First-principles data

r²SCANh run on MgZn2S3 (Cmc21) finished: enthalpy of formation = -1.24 eV per atom
r²SCAN run on LuTa3O9 (P21/m) finished: separation between the self-trapped electron level and the bottom of the conduction band = 0.74 eV, electron self-trapping energy = 0.17 eV
r²SCAN+rVV10 run on Ta8W (I4/mmm) finished: volumetric mass density = 17.10 g/cc, ΔE vs. competing phases = 9 meV per atom, atomisation energy per atom = 8.37 eV per atom, density of states at the Fermi level = 1.08 per eV per atom
r²SCAN+D4 run on VS2Cl2 (10-1) surface (P-1) finished: surface energy = 0.21 J m-2